Simulation summary

Formula  Symmetry  Method  Result
CsAg2I2Br  P21/m  r2SCAN+rVV10  4p orbital population per Br atom (occupied states) 5.7; occupied Br 4p band center relative to the valence band maximum -1.88 eV
C4H10N2O2  Pnma  r2SCAN+rVV10  2p orbital population per C atom (occupied states) 2.5; occupied C 2p band center relative to the valence band maximum -4.66 eV; 1s orbital population per H atom (occupied states) 0.6; occupied H 1s band center relative to the valence band maximum -5.40 eV; 2p orbital population per O atom (occupied states) 4.7; occupied O 2p band center relative to the valence band maximum -2.37 eV